Computed values

- Cs2SnBrI3 (space group Immm, no. 71): HISS theoretical lowest direct bandgap 1.579 eV, hole effective mass (harmonic mean over directions) 0.167 mₑ
- Ba2Ta2O7 (space group C2/m, no. 12): GGA-PBEsol theoretical lowest direct bandgap 4.278 eV
- Sr2AgO2Br (space group R-3m, no. 166): HSE theoretical lowest direct bandgap 4.399 eV
- (010) TlInF3 surface (space group C2/m, no. 12), 6.5 Å thick layer: HSE theoretical lowest direct bandgap 2.744 eV
- Cd3Zn2S2Te3 (space group R3m), (11-20) surface, 6.4 Å film: HSE theoretical lowest direct bandgap 2.471 eV
- (100) Cs4TeHI surface (space group I4mm, no. 107), 11.3 Å thick layer: HSEsol theoretical lowest direct bandgap 2.117 eV
- Ag2O3 (space group Fdd2): r²SCAN theoretical lowest direct bandgap 0.887 eV
- VMn2As (space group Fm-3m): HSE (remark: doubtful) theoretical lowest direct bandgap 0.633 eV
- In3Al2Sb5 (space group I-4m2): LDA (remark: doubtful: the gap is so narrow that the bands may be crossed or inverted) theoretical lowest direct bandgap 0.139 eV
- (10-10) In2Ga4As3Sb3 surface (space group P31m, no. 157), 19.1 Å thick layer: HISS+SOC theoretical lowest direct bandgap 0.980 eV
- BPSe4 (space group I-4), (100) surface, 8.4 Å film: optB86b-vdW theoretical lowest direct bandgap 0.153 eV
- (010) Bi3InS6 surface (space group P21/m, no. 11), 8.0 Å thick layer: HSE theoretical lowest direct bandgap 2.150 eV